potassium platinum sulfide (KPt₂S₃) (R3̄m) was studied in r2SCAN, where its volumetric mass density equals 6.27 g/cm³, its energy relative to competing phases equals -49 meV/atom and its cohesive energy Ec equals 4.32 eV atom⁻¹. As measured, KPt2S3 (phase not stated) has a density of 6.44 g/cm³ (288 K).
Within r2SCAN, the Sc-Co-Sn compound ScCoSn (Pnma) is found to have a C*ab of 1, a lightness index L* of 72.8, a red–green coordinate a* of 1, a yellowness (b*) of 1, a minimum principal-axis plasma energy ħω_p,min of 1.14 eV and an intermediate principal plasma energy normalized to the largest of 0.86.
Cu2CdGeTe2S2 (C2) was studied in HSE06, where its theoretical band gap Eg equals 1.09 eV.
Within r2SCAN, the Sc₆CP₂ (102̄) surface (P2₁/c) is found to have a surface energy per unit area of 1.37 J m-2.
Within r²SCAN+U, LaNiO2(O2) (P-1) (remark: without scattering by spins) is found to have an a-axis lattice thermal conductivity κ_lat at 300 K (r2SCAN+U, phonon BTE) of 7.47 W/(m·K), a r2SCAN+U phonon thermal conductivity in the b direction at 300 K from the Boltzmann transport equation of 6.99 W/(m·K), a κL along c at 300 K (r2SCAN+U, phonon BTE) of 5.48 W/(m·K), a phonon thermal conductivity κph in the direction where it is highest, from the Boltzmann equation with r2SCAN+U at 300 K of 10.17 W/(m·K) and an average κL at 300 K without isotope scattering (r2SCAN+U, phonon BTE) of 7.20 W/(m·K).
strontium ruthenium oxide (Sr₂Ru₃O₁₀) (C2) was studied in r2SCAN, where its total magnetic moment per atom equals 0.00 Bohr magnetons per atom.
In2O(PO4) (P-1) was studied in HSE06, where its theoretical lowest direct bandgap equals 3.72 eV.
Th4CN3 (I4/mmm) was studied in r2SCAN, where its V/N equals 17.8 Å³/atom.
Within r²SCANh, double perovskite Ca₂ScNbO₆ is found to have a formation enthalpy of -3.44 eV atom⁻¹.
α-VTeO₄ (P2₁/c) was studied in r²SCAN+U+rVV10, where its formation enthalpy equals -1.82 eV atom⁻¹.
rubidium telluride (Rb₂Te₃) (Pnma) was studied in HSEsol, where its total magnetic moment per atom equals 0.00 Bohr magnetons per atom.
Within r²SCAN+rVV10, zircon-type CeSiO₄ is found to have a total magnetic moment per atom of 0.00 Bohr magnetons per atom.
Within r2SCAN, La4Cu (I4/m) is found to have a volumetric mass density of 6.29 g/cm³, an energy relative to competing phases of 5 meV/atom, a cohesive energy Ec of 3.99 eV atom⁻¹ and a DOS at the Fermi level of 1.00 per eV per atom.
Cr₂P₄O₁₃ (P2₁/c) was studied in r²SCAN+U (remark: the magnetic order is undecided), where its total magnetic moment per atom equals 0.32 Bohr magnetons per atom.
mercury beryllium sulfide (HgBeS₂) (I4̄2d) was studied in r2SCAN (remark: without LO-TO splitting), where its highest-frequency Γ mode without LO–TO splitting equals 522 cm-1.
Within r²SCANh, of the electrons alone, at long wavelengths, aluminum tin oxide (Al₂SnO₅) (Cmcm) is found to have a birefringence of 0.087 and an optical index n of 1.772.